DFT results

[a calculation of effective masses (r2SCAN on HSE06's structure, without spin-orbit coupling)] ScMg4PS4 (#8): hole mass in the heaviest direction = 12.51 mₑ, holes' distance to the next band at their edge = 0.27 eV, electrons' least distance to the next band, among the states near their edge = 0.40 eV, holes' least distance to the next band, among the states near their edge = 0.23 eV, distance from the electrons' edge to the other spin's = 0.00 eV, distance from the holes' edge to the other spin's = 0.00 eV
[r2SCAN+rVV10] TiGePo (#139): calculated band gap = 0.00 eV
[DFT-HSE06] Cu3Rb3Sb2 (#166): calculated band gap = 1.88 eV
[DFT-r2SCAN] Ba2HfS4 (I4/mmm) (remark: or more): electron mass in the heaviest direction = 50 mₑ